Calculated properties

Task: estimate the PBE result for GeSi2O6 [C2] (uniaxial [100] strain of -1.2%).
Answer: average volume per atom 14 Å^3/atom

When unstrained AgInS2 (chalcopyrite, I-42d) is measured, the band gap is 1.9 eV.
Q: What does HSE06@PBE give for tetragonal AgInS2 (biaxially strained by -3% in the (110) plane)?
A: The computed VBM–CBM gap is 1.4 eV.

Task: estimate the r2SCAN result for SnCuPF [P4/mmm].
Answer: electronic DOS in a window of about ±0.2 eV centered on the Fermi energy 0.130 states/eV per atom, polycrystalline shear modulus in the Voigt-Reuss-Hill approximation 39.37 GPa, polycrystalline Young's modulus (Hill) 101.0 GPa, elastic stiffness coefficient c11 107.0 GPa, elastic stiffness coefficient c12 38.66 GPa and elastic stiffness coefficient c13 40.33 GPa

Q: What does EAM (force field) give for CoNi [P4/mmm] (+0.75% biaxial strain in the (001) plane)?
A: The average volume per atom is 11 Å^3/atom.

Task: estimate the r2SCAN result for Cu3SbS4 [I-43m] (on the lattice of Na3SbS4) (remark: doubtful: the gap is so narrow that the bands may be inverted).
Answer: CBM effective mass 0.17 m_0

Q: What does PET-MAD-S 1.6 (machine-learned potential) give for ordered GaSb0.5As0.5 [P3m1] (biaxially strained by +2% in the (0001) plane)?
A: The average volume per atom is 27 Å^3/atom.

Task: estimate the r2SCAN result for SrRu2PbO6 [P4/mmm] (at 2 gigapascals).
Answer: electronic DOS in a window of about ±0.2 eV centered on the Fermi energy 0.979 states/eV per atom

Task: estimate the SevenNet-0 (machine-learned potential) result for Li2NbSe2 [P-4m2] (ordered P-4m2 structure with 33% unlike-atom pairs) (remark: doubtful: it relaxed to a cell whose proportions differ from the given one's by over 8%).
Answer: average volume per atom 21 Å^3/atom

Task: estimate the PBE+rVV10L result for BaCd2S3 [Cmmm].
Answer: electronic DOS in a window of about ±0.2 eV centered on the Fermi energy 0.098 states/eV per atom

Task: estimate the PET-OMat-S (machine-learned potential) result for Co2Ni5 [Immm] (uniaxial [100] strain of -1%).
Answer: average volume per atom 11 Å^3/atom

Task: estimate the r2SCAN+D3(BJ) result for In3GaTe2Se2 [P3m1] (+2% biaxial strain in the (0001) plane) (remark: doubtful: the gap is so narrow that the bands may be crossed or inverted).
Answer: computed VBM–CBM gap 0.1 eV

Task: estimate the PBE result for BaSrZrTiO6 [Pmm2] (-0.75% uniaxial strain along [001]).
Answer: CBM effective mass 0.66 m_0

When unstrained SnO2 (P42/mnm) is measured, the density is 6.95 g/cm³ (298 K). When unstrained SnO2 (rutile, P42/mnm) is measured, a = 4.736, c = 3.185 Å.
Q: What does PBE give for tetragonal rutile SnO2 (biaxially strained by -3% in the (001) plane)?
A: The unit-cell parameter a is 4.676 Å, the unit-cell edge length c is 3.312 Å, the calculated density is 6.914 g/cm³, the average nearest-neighbor distance is 2.031 Å, the smallest first-neighbour distance of oxygen is 2.031 Å and the longest O–neighbour distance in the first coordination sphere is 2.090 Å.

Q: What does PBEsol give for ordered Si0.5Ge2.5P4 [Pm]?
A: The average volume per atom is 22 Å^3/atom.

Q: What does rev-vdW-DF2 give for ordered SnSi1.5Ge0.5C2 [R3m] (at 3 gigapascals)?
A: The unit-cell parameter a is 3.163 Å, the unit-cell edge length c is 49.76 Å, the calculated density is 5.112 g/cm³, the average nearest-neighbor distance is 2.011 Å, the smallest first-neighbour distance of tin is 2.068 Å and the longest Sn–neighbour distance in the first coordination sphere is 2.262 Å.

Q: What does HSE06@PBE give for a two-dimensional crystal of ordered In0.5Ga0.5S0.5Se0.5 (uniaxial strain of +2.4% in the sheet plane, transverse to the shortest primitive vector) (remark: doubtful)?
A: The electron affinity is 4.6 eV.